We ran HSE on a Ge dangling bond (backed by two Si and one Ge) with added OH near the interface of SiO2 on relaxed Si0.25Ge0.75(001) (0.9 Å into the Si0.25Ge0.75 from interface 1) (remark: one site in one model; one charge is only metastable; a lower structure may be missing; the passivant also bonds to other atoms; its rebonding leaves an atom further out short of a bond; this method missed its lab check) and found that its defect transition level (+2/+1) above E<sub>V</sub> of Si<sub>0.25</sub>Ge<sub>0.75</sub> is -0.32 eV, its defect transition level (+2/0) above E<sub>V</sub> of Si<sub>0.25</sub>Ge<sub>0.75</sub> is -0.51 eV and its defect transition level (+1/0) above E<sub>V</sub> of Si<sub>0.25</sub>Ge<sub>0.75</sub> is -0.70 eV.